Zr3MoPt2 (space group P4/mmm) | GGA-PBEsol | N(E) within ~0.2 eV of EF 0.877 states/eV per atom | polycrystalline shear modulus in the Voigt-Reuss-Hill approximation 41.65 GPa | isotropic Young's modulus in the Voigt–Reuss–Hill (VRH) scheme 115.9 GPa | C11 244.3 GPa | C12 156.7 GPa | C13 138.1 GPa
Al₂CuW₃ (space group P2/m) | r²SCAN | N(E) within ~0.2 eV of EF 0.471 states/eV per atom | ħω_p (directional average) 5.585 eV | orientationally averaged ρλ figure of merit 10.36 10⁻¹⁶ Ω m²
AuPd₂Sc₂Zn (space group Amm2) | r2SCAN+SOC | N(E) within ~0.2 eV of EF 0.441 states/eV per atom
AuP₂Y (space group I4̄m2), on the lattice of YNiP2 | r²SCAN | N(E) within ~0.2 eV of EF 0.185 states/eV per atom | mean Fermi speed 6.528 10⁵ m/s | ħω_p (directional average) 4.040 eV | intraband plasma energy for polarisation parallel to the basal plane 4.247 eV | Drude plasma energy ħω_p along the c axis 3.590 eV | orientationally averaged ρλ figure of merit 23.63 10⁻¹⁶ Ω m²
Mo3Co3Al2 (space group R32), at 12 GPa | r²SCAN | N(E) within ~0.2 eV of EF 0.804 states/eV per atom
AsYZr (space group P4/nmm) | WC+SOC | N(E) within ~0.2 eV of EF 0.910 states/eV per atom
AuGeY (space group P6₃mc) | BEEF-vdW | N(E) within ~0.2 eV of EF 0.216 states/eV per atom
CCo₃Mg (space group Pm3̄m), on the lattice of Co3ZnC | HSE | N(E) within ~0.2 eV of EF 0.652 states/eV per atom | spin polarization near the Fermi level -78.26 % | maximum local spin moment 1.801 μ_B